First-principles data

AlAs [F-43m], uniaxial tension along [100] superimposed on a constant hydrostatic pressure of 8 GPa, other stress components relaxed, stress and strain relative to the hydrostatic state / DFT (r2SCAN) / Al-As bond length (most elongated bond of this type) under a tensile strain of 12.5% 2.430 Å / Al-As bond length (most elongated bond of this type) under a tensile strain of 15% 2.443 Å / Al-As bond length (most elongated bond of this type) under a tensile strain of 17.5% 2.458 Å / Al-As bond length (most elongated bond of this type) under a tensile strain of 20% 2.474 Å